First-principles data

We ran DFT-r2SCAN on TaWC (P4/nmm, no. 129) and found that its formation energy is -0.41 eV/atom.